Calculations on an O atom (of a hydroxyl; neighbours Ga at 1.89 Å (which has 4 O), Ga at 1.92 Å (4 O); H at 1.003 Å; 1.0 Å from the defect) at interstitial H (charge -1; as a hydroxyl; nearest metals Ga at 2.3 Å, In at 2.4 Å, Ga at 2.4 Å, Ga at 2.6 Å and In at 3.0 Å) in amorphous InGaZnO4 (a-InGaZnO4) with r2SCAN ΔSCF (remark: a learned potential made the glass; metals trap two of the electrons, and in HSE06 such forms are almost never as stable as charge +1; includes a lasting rearrangement of the glass; without the cell's charged background, about 0.2 eV higher per unit of positive charge) yield an O 1s core-level shift (CLS) from the mean O binding energy in the pristine film of 1.62 eV.